First-principles data

Calculations on a Pca2_1 HfO2 (100) slab in vacuum (6 cation layers) (Dy-doped in the outermost cation plane, 2 Hf replaced and 1 O removed per 1×2 cell of 51 Å², no adsorbates, polar axis c) with r2SCAN+rVV10 (remark: this method missed its lab check; the doped film is only metastable; the doped film is only metastable with the dopants in the middle; includes a rearrangement of a face with the dopants in the middle) yield an E_seg of Dy from mid-film, negative = favorable of -0.638 eV per Dy.